Compound; Theory; Remark; 200 °C forward rate constant, log10(k/s⁻¹); 300 °C forward rate constant, log10(k/s⁻¹); 400 °C forward rate constant, log10(k/s⁻¹); log10 of the reverse reaction rate per site in s⁻¹ at unit coverages and 300 °C; log10 of the reaction probability per incident gas molecule at 300 °C
the reaction AlH2I* → AlH2* + I* on Cu(111); harmonic transition-state theory on r2SCAN+rVV10//rev-vdW-DF2; the same calculation in rev-vdW-DF2 missed its lab check on barriers; 12.4; 12.4; 12.5; 12.2; 0.0